DFT results

* ordered Si0.5Ge0.125Sn0.375 (P2, no. 3), Bi substituting for Si (site 1 of 3), 6.25% Bi doping: DFT-r2SCAN (remark: doubtful) density of electronic states g(E) within roughly 0.4 eV on either side of the Fermi level 0.126 states/eV per atom
* HfZr2N3 (Cm): r2SCAN+D3(BJ)-ATM density of electronic states g(E) within roughly 0.4 eV on either side of the Fermi level 0.245 states/eV per atom
* Pt3NaB (P6/mmm, no. 191), Se substituting for B, 25% Se doping: rev-vdW-DF2 density of electronic states g(E) within roughly 0.4 eV on either side of the Fermi level 0.340 states/eV per atom
* MoNbSe4 (P-6m2, no. 187), neutral Se vacancy defect (next to 3 Mo), simulation box of 24 atoms: PBE+D3(BJ) density of electronic states g(E) within roughly 0.4 eV on either side of the Fermi level 0.504 states/eV per atom
* CuAgLa2Si2 (P-6m2, no. 187), Cd substituting for Ag, on 1 of 4 sublattice sites: DFT-PBEsol density of electronic states g(E) within roughly 0.4 eV on either side of the Fermi level 0.700 states/eV per atom
* Si4C3Ge (Amm2), neutral C interstitial, 48-atom cell: DFT (LDA) density of electronic states g(E) within roughly 0.4 eV on either side of the Fermi level 0.049 states/eV per atom
* TiMoS4 (P-6m2), Cl substituting for S (next to 3 Mo), 1 in 16: DFT (LDA) density of electronic states g(E) within roughly 0.4 eV on either side of the Fermi level 0.260 states/eV per atom
* ordered Sn0.5Ge0.5Sb (P-3m1, no. 164): DFT-PBEsol density of electronic states g(E) within roughly 0.4 eV on either side of the Fermi level 0.489 states/eV per atom
* Si4CGe3 (R3m), In substituting for Si (next to 4 Ge), 6.25% In: DFT (LDA) density of electronic states g(E) within roughly 0.4 eV on either side of the Fermi level 0.115 states/eV per atom
* B33 NiZr (Cmcm, no. 63): optB88-vdW density of electronic states g(E) within roughly 0.4 eV on either side of the Fermi level 0.834 states/eV per atom
* Ni3PtSi4 (Pm, no. 6): LAK density of electronic states g(E) within roughly 0.4 eV on either side of the Fermi level 0.269 states/eV per atom
* Si2GeC (P3m1, no. 156): DFT-PBEsol density of electronic states g(E) within roughly 0.4 eV on either side of the Fermi level 0.241 states/eV per atom
* Al2RuNb (I-4m2, no. 119), Zr substituting for Nb, 20% Zr doping: DFT-PBEsol density of electronic states g(E) within roughly 0.4 eV on either side of the Fermi level 0.478 states/eV per atom
* palladium diselenide (Pa-3, no. 205), neutral native Se interstitial, simulation box of 24 atoms: optB88-vdW density of electronic states g(E) within roughly 0.4 eV on either side of the Fermi level 0.487 states/eV per atom
* C15 Zn2Hf (Fd-3m, no. 227): optB88-vdW density of electronic states g(E) within roughly 0.4 eV on either side of the Fermi level 0.920 states/eV per atom
* Zr4HfC2N3 (Cm, no. 8): PW91 density of electronic states g(E) within roughly 0.4 eV on either side of the Fermi level 0.253 states/eV per atom
* Ag3Zn (P6_3/mmc, no. 194), Cu substituting for Zn, 25% Cu doping: optB88-vdW density of electronic states g(E) within roughly 0.4 eV on either side of the Fermi level 0.291 states/eV per atom
* ordered W0.5Mo0.5 (Pmmm, no. 47), Zr substituting for W (next to 4 Mo and 4 W), 25% Zr doping: DFT-PBE density of electronic states g(E) within roughly 0.4 eV on either side of the Fermi level 0.522 states/eV per atom
* Ti4PtNi3Si4 (Pm): DFT-r2SCAN density of electronic states g(E) within roughly 0.4 eV on either side of the Fermi level 0.455 states/eV per atom
* hcp gold (P6_3/mmc, no. 194), neutral interstitial B atom, simulation box of 36 atoms: DFT-PBE density of electronic states g(E) within roughly 0.4 eV on either side of the Fermi level 0.288 states/eV per atom
* ordered Sn0.25Si1.25Ge0.5C (P1, no. 1), neutral Sn-on-Si antisite defect (site 1 of 5), simulation box of 24 atoms: DFT-PBEsol density of electronic states g(E) within roughly 0.4 eV on either side of the Fermi level 0.198 states/eV per atom
* Ge3Si3C (Cm, no. 8): GFN1-xTB (tight binding) density of electronic states g(E) within roughly 0.4 eV on either side of the Fermi level 0.085 states/eV per atom
* Cu2LaSi2 (I4/mmm, no. 139), Co substituting for Cu, on 1 of 10 sublattice sites: DFT-PBE density of electronic states g(E) within roughly 0.4 eV on either side of the Fermi level 0.367 states/eV per atom
* ordered SnSi1.5Ge1.5C (Cm, no. 8), Ga substituting for Sn (3-fold site), on 1 of 6 sublattice sites: DFT (LDA) density of electronic states g(E) within roughly 0.4 eV on either side of the Fermi level 0.169 states/eV per atom
* WTaN2 (P-6m2, no. 187), O substituting for N, 12.5% O doping: DFT-PBE density of electronic states g(E) within roughly 0.4 eV on either side of the Fermi level 0.425 states/eV per atom
* Hf2Ti3N5 (R-3m), C substituting for N (next to 6 Hf), 20% C: DFT-PBE density of electronic states g(E) within roughly 0.4 eV on either side of the Fermi level 0.372 states/eV per atom
* Fe3VTi2 (P-3m1, no. 164): rSCAN (remark: doubtful) density of electronic states g(E) within roughly 0.4 eV on either side of the Fermi level 0.557 states/eV per atom, spin polarization near the Fermi level 6.09 %, largest atomic spin magnetic moment 2.089 μB
* In2AgNa3 (Fd-3m, no. 227): AM05 density of electronic states g(E) within roughly 0.4 eV on either side of the Fermi level 0.349 states/eV per atom
* Mo3W2Si3 (Ibam, no. 72): SCAN density of electronic states g(E) within roughly 0.4 eV on either side of the Fermi level 0.552 states/eV per atom
* AgAu2Pt3 (Amm2, no. 38), neutral Au vacancy defect (site 1 of 2), simulation box of 36 atoms: DFT-PBEsol density of electronic states g(E) within roughly 0.4 eV on either side of the Fermi level 0.574 states/eV per atom
* NbTa5N6 (Pmm2, no. 25), neutral N vacancy defect (site 3 of 4), simulation box of 24 atoms: DFT-r2SCAN density of electronic states g(E) within roughly 0.4 eV on either side of the Fermi level 0.237 states/eV per atom
* MoW2Ge2Si4 (Cm, no. 8), Ga substituting for Si (next to 2 Ge, 3 Mo, 3 Si and 2 W), on 1 of 12 sublattice sites: optB88-vdW density of electronic states g(E) within roughly 0.4 eV on either side of the Fermi level 0.200 states/eV per atom